First-principles data

Within PBEsol, Sc$_{3}$Sb$_{2}$ (R$\bar{3}$m) (remark: without LO-TO splitting) is found to have a highest Γ-point phonon frequency of 287 cm⁻¹.